Simulation summary

Formula & Symmetry & Functional & Result \\
\hline
U₃PaCs₄O₁₂ & Im3̄m & r2SCAN+U & absolute local spin moment on U including SOC 0.88 μ_B \\
NiCaSi₂ & Cmcm & r²SCAN & mean atoms-in-molecules (AIM) basin volume for Ca 12.7 Å3; mean atoms-in-molecules (AIM) basin volume for Ni 15.8 Å3; mean atoms-in-molecules (AIM) basin volume for Si 19.1 Å3 \\